Computed values

When Lu₂MoWN₆ (space group R3, No. 146) is calculated with r2SCAN, the formation energy is -1.12 eV/atom.
We ran r2SCAN on Rb₂AgAuH₆ (space group I4/mmm, No. 139) and found that its formation energy is -0.17 eV/atom.